Simulation summary

With r2SCAN+rVV10, we obtain for SnGeSTe in Pm (-1.5% uniaxial strain along [010]) a calculated smallest direct gap of 0.901 eV.